{"formula": "Rb₄MgBr₆", "sg": "R3̄c", "xc": "HSE06", "calculated lowest direct bandgap [eV]": 5.28, "calculated band gap with SOC [eV]": 5.12, "calculated lowest direct energy gap with spin–orbit effects [eV]": 5.12}
{"formula": "NiSiF₆", "sg": "P3̄1c", "xc": "HSE06", "calculated lowest direct bandgap [eV]": 6.55}
{"formula": "Ca₃Ga₂As₄", "sg": "Pnnm", "xc": "HSE06", "calculated lowest direct bandgap [eV]": 0.84, "calculated band gap with SOC [eV]": 0.77}
{"formula": "Cs8O3Cl2", "sg": "C2/m", "xc": "HSE06", "calculated lowest direct bandgap [eV]": 2.29, "calculated band gap with SOC [eV]": 2.24}
{"formula": "Rb3VO3Se", "sg": "P21/m", "xc": "HSE06", "calculated lowest direct bandgap [eV]": 4.01, "calculated band gap with SOC [eV]": 3.96}
{"formula": "Pt₂O₃F₂", "sg": "P1̄", "xc": "HSE06", "calculated lowest direct bandgap [eV]": 0.97}
{"formula": "RbCu₂SnCl₈", "sg": "P1̄", "xc": "r2SCAN+U+rVV10", "calculated lowest direct bandgap [eV]": 0.49, "calculated band gap with SOC [eV]": 0.44}
{"formula": "K₃Mn₂Cl₂F₅", "sg": "I4/mmm", "xc": "HSE06", "calculated lowest direct bandgap [eV]": 5.57}
{"formula": "C12H14CoN4O6", "sg": "P-1", "xc": "HSE06", "calculated lowest direct bandgap [eV]": 3.18}
{"formula": "TlCeSiS₄", "sg": "P1̄", "xc": "HSE06", "calculated lowest direct bandgap [eV]": 3.38}
{"formula": "K₃SbTe₄", "sg": "I4̄3m", "xc": "HSE06", "calculated lowest direct bandgap [eV]": 1.02, "calculated band gap with SOC [eV]": 0.97, "calculated lowest direct energy gap with spin–orbit effects [eV]": 0.97}
{"formula": "Na₂CaTiO₄", "sg": "I4̄2m", "xc": "HSE06", "calculated lowest direct bandgap [eV]": 5.42, "calculated band gap with SOC [eV]": 5.34}
{"formula": "Tl₂(OH)Br", "sg": "P2₁/m", "xc": "HSE06", "calculated lowest direct bandgap [eV]": 2.71, "calculated band gap with SOC [eV]": 2.22, "calculated lowest direct energy gap with spin–orbit effects [eV]": 2.57}
{"formula": "C₁₁H₁₃CrNO₅S", "sg": "P1̄", "xc": "HSE06", "calculated lowest direct bandgap [eV]": 3.16, "calculated band gap with SOC [eV]": 3.16}
{"formula": "Ag₂IrCl₈", "sg": "C2/m", "xc": "HSE06", "calculated lowest direct bandgap [eV]": 1.04}
{"formula": "NaCuMnTe₂", "sg": "P3m1", "xc": "HSE06", "calculated lowest direct bandgap [eV]": 2.02, "calculated band gap with SOC [eV]": 1.70}
{"formula": "KGa2VO6", "sg": "C2/c", "xc": "HSE06", "calculated lowest direct bandgap [eV]": 4.61, "calculated band gap with SOC [eV]": 4.58}
{"formula": "Li₂NiH₆", "sg": "Fm3̄m", "xc": "HSE06", "calculated lowest direct bandgap [eV]": 5.07, "calculated band gap with SOC [eV]": 3.27}
{"formula": "C₁₀H₁₂Cl₆FeO₈Ru₂", "sg": "P2₁/c", "xc": "r2SCAN+U+rVV10", "calculated lowest direct bandgap [eV]": 2.74}
{"formula": "Ba₂SrV₂O₈", "sg": "R3̄m", "xc": "HSE06", "calculated lowest direct bandgap [eV]": 5.56, "calculated band gap with SOC [eV]": 5.37}
{"formula": "Fe₂InO₄", "sg": "Cm", "xc": "HSE06", "calculated lowest direct bandgap [eV]": 0.99}
{"formula": "In₂S₃", "sg": "C2/m", "xc": "r2SCAN", "calculated lowest direct bandgap [eV]": 0.95, "expt.": "In2S3 (β, tetragonal, spinel type, I41/amd): smallest direct gap = 2.03 eV"}
{"formula": "C₁₃H₁₂CrO₅", "sg": "P1̄", "xc": "HSE06", "calculated lowest direct bandgap [eV]": 4.19, "calculated band gap with SOC [eV]": 4.18}
{"formula": "CsRb₂NpCl₈", "sg": "P2/m", "xc": "HSE06", "calculated lowest direct bandgap [eV]": 0.19}